α-cristobalite SiO2(101) with 4.9 single silanols per nm², reaction O-SiMeCl2* + NH3 → O-SiMeCl(NH2)* + HCl (co-reactant's ligand exchange; following O-H* + SiMeCl3 → O-SiMeCl2* + HCl; the grafted Si is bonded to one O of the surface), 1.63 nm² cell; transition-state theory on rev-vdW-DF2//r2SCAN+rVV10 (remark: r2SCAN+rVV10 missed its lab check on barriers; the products lie above the transition state); log10 reaction rate (s⁻¹ per free site, from the gas, 1 Torr, 100 °C) -0.1; log10 reaction rate (s⁻¹ per free site, from the gas, 1 Torr, 200 °C) 0.1; log10 reaction rate (s⁻¹ per free site, from the gas, 1 Torr, 300 °C) 0.2; log10 reaction rate (s⁻¹ per free site, from the gas, 1 Torr, 400 °C) 0.3; log10(k_f/s⁻¹) at 100 °C starting from the adsorbed pre-reaction complex 0.7; log10(k_f/s⁻¹) at 200 °C starting from the adsorbed pre-reaction complex 2.8